{"formula": "MnGa3Nb12O35F", "sg": "P1, #1", "xc": "r2SCAN", "formation energy [eV per atom]": -2.69}